compound	symmetry	case	functional	result
Ag2CuAl	P4/mmm	lattice parameters set to Ni2CuAl values	r²SCAN	elastic constant C13 444.4 GPa; elastic constant C33 462.2 GPa; elastic constant C44 217.8 GPa; Poisson's ratio (Hill average) 0.400; longitudinal speed of sound in a polycrystal 7.188 km/s; transverse speed of sound in a polycrystal 2.932 km/s
AlB2-type NbB2	-	-	GGA-PBEsol	elastic constant C13 196.2 GPa; elastic constant C33 461.6 GPa; elastic constant C44 238.9 GPa; Poisson's ratio (Hill average) 0.208; longitudinal speed of sound in a polycrystal 9.236 km/s; transverse speed of sound in a polycrystal 5.607 km/s
TaHg3	P-6m2	lattice parameters set to TaAu3 values	r²SCAN	elastic constant C13 170.7 GPa; elastic constant C33 326.1 GPa; elastic constant C44 60.27 GPa; Poisson's ratio (Hill average) 0.383; longitudinal speed of sound in a polycrystal 4.018 km/s; transverse speed of sound in a polycrystal 1.752 km/s
CoPt4Ni2Cu	P4mm	-	r²SCAN	elastic constant C13 180.4 GPa; elastic constant C33 284.7 GPa; elastic constant C44 118.9 GPa; largest spin moment on one atom 2.220 μB; Poisson's ratio (Hill average) 0.316; longitudinal speed of sound in a polycrystal 4.695 km/s
GaBN2	P-4m2	-	optB88-vdW	elastic constant C13 154.2 GPa; elastic constant C33 467.8 GPa; elastic constant C44 200.2 GPa; Poisson's ratio (Hill average) 0.213; Vickers hardness (empirical estimate) 25.84 GPa; longitudinal speed of sound in a polycrystal 9.513 km/s
LiZnAs	P63mc	-	GGA-PBEsol	elastic constant C13 23.72 GPa; elastic constant C33 119.8 GPa; elastic constant C44 37.58 GPa; Poisson's ratio (Hill average) 0.251; longitudinal speed of sound in a polycrystal 4.758 km/s; transverse speed of sound in a polycrystal 2.744 km/s
Ta2Cr	I4/mmm	-	LDA	elastic constant C13 182.7 GPa; elastic constant C33 362.1 GPa; elastic constant C44 39.80 GPa; Poisson's ratio (Hill average) 0.391; longitudinal speed of sound in a polycrystal 4.601 km/s; transverse speed of sound in a polycrystal 1.950 km/s
Co4AgAl5	P4/mmm	-	GGA-PBEsol	elastic constant C13 137.5 GPa; elastic constant C33 186.3 GPa; elastic constant C44 103.5 GPa; largest spin moment on one atom 0.216 μB; Poisson's ratio (Hill average) 0.290; longitudinal speed of sound in a polycrystal 6.413 km/s